First-principles data

cubic rubidium manganese trichloride(100), terminated by half a layer of RbCl over MnCl2 by r2SCAN+U -> outer atoms move out from slab middle (Rb) -0.32 Å, outer atoms move out from slab middle (Cl) 0.02 Å
K5AgO2S (P4/mmm), S vacancy by r2SCAN+rVV10 with HSE06 band edges (remark: further charges may be stable) -> transition level above valence band (+2/+1) 1.22 eV, transition level below conduction band (+2/+1) 1.72 eV, transition level above valence band (+1/0) 2.12 eV, transition level below conduction band (+1/0) 0.81 eV